First-principles data

When TiBi2(010) surface in Fddd, no. 70 (5.1 Å film) is calculated with PBEsol, the surface formation energy is 0.89 J/m2.
When Rb2CdSnTe4 in I-42m, no. 121 is calculated with r²SCAN, the electron band mass is 0.36 m_0.
When Ni3Sb(111) surface in Pm-3m, no. 221 (4.2 Å film) is calculated with HSE06 (remark: doubtful), the vacuum work function is 4.61 eV.
When Hf5Rh4Cu in P4/mmm, no. 123 is calculated with r²SCAN, the electronic density of states near the Fermi level (within about 0.4 eV) is 0.745 states/eV per atom.
We ran LDA on a sheet of Sn2Se3 in P-3m1 (2 layers) and found that its electronic density of states near the Fermi level (within about 0.2 eV) is 0.415 states/eV per atom.
When Nb2RhAu2(001) surface in Immm, no. 71 (14.3 Å film) is calculated with HSE06, the electronic density of states near the Fermi level (within about 0.2 eV) is 0.659 states/eV per atom.
When Zn substituting for V in MgVO3 in Cmcm (8.33% Zn) is calculated with DD-r2SCANH, the calculated energy separation between the highest filled and lowest empty states is 2.820 eV, the total magnetic moment per cell is 9 Bohr magnetons and the maximum atom-resolved spin moment is 0.817 Bohr magnetons.
We ran PBEsol+D3 on anti-bixbyite magnesium nitride and found that its calculated maximum bandgap in the neighbourhood of the Fermi energy is 1.624 eV and its calculated energy separation between the highest filled and lowest empty states is 1.624 eV. In the lab, it shows a band gap of 2.8 eV (anti-bixbyite).
We ran PBEsol on CaGa2AsPO7 in R3, no. 146 and found that its electron band mass is 1.94 m_0.
When Sc replacing Yb (Sc_Yb) in YbHg in Pm-3m, no. 221 (1 in 16) is calculated with PBEsol, the a is 3.651 Å, the average distance from the dopant site to its 8 nearest neighbors is 3.078 Å and the volume change per atom is -1.046 %.
When Pb4S2SeTe in C2 is calculated with HSE06, the calculated maximum bandgap in the neighbourhood of the Fermi energy is 0.905 eV and the calculated energy separation between the highest filled and lowest empty states is 0.905 eV.
We ran PBEsol on Zr2N2O(100) surface in I4/mmm, no. 139 (8.0 Å film) and found that its IP is 4.77 eV.